Computed values

- cleavage of the Si–C bond in SiF3-CH3, a molecular model of low-k organosilicate glass, by aqueous HF, 4 further explicit waters, etchant at 1 mol/L, associative path: ωB97M-V/SMD//B3LYP-D4 (remark: this method missed its lab check) ΔG of the reactant complex vs. separated reactants (25 °C) 31.8 kJ/mol, G_rel of the Si–F bond-forming, H-transfer transition state TS1 (25 °C, zero at separated reactants) 40.2 kJ/mol, Gibbs energy of the addition intermediate at 25 °C measured from the isolated reactants 21.8 kJ/mol, Gibbs energy of the second transition state relative to the separated reactants (Si-O forms, Si-C breaks and 2 H transfers, 25 °C) 140.5 kJ/mol, G(product complex) − G(separated reactants) at 25 °C -80.0 kJ/mol